[DFT (r2SCAN)] TiRh2 in No. 62: formation energy = -0.8 eV per atom
[r2SCAN+rVV10] InSnCl3 in No. 36: theoretical Kane parameter Ep for the transition across the lowest direct bandgap = 1.37 eV
[hybrid DFT (HSE06)] BaPtH4 in No. 14: theoretical bandgap = 3.5 eV
[r2SCAN+rVV10] PtGeS in No. 29: net magnetization = 0.0 μB/atom
[DFT (r2SCAN)] Ca4BiSbO in No. 107: static dielectric constant ε0 = 19
[isotropic Eliashberg theory in PBEsol] Zr4IrCu in No. 97: superconducting Tc within the isotropic approximation to Eliashberg theory = 5.8 K
[DFT (r2SCAN)] Hf3HgB4 in No. 166: electron-phonon resistivity at 300 K = 23 μΩ-cm
[r2SCAN+rVV10] CeNF in No. 129: volumetric mass density = 6.62 g/cm³, cohesive energy per atom = 6.22 eV per atom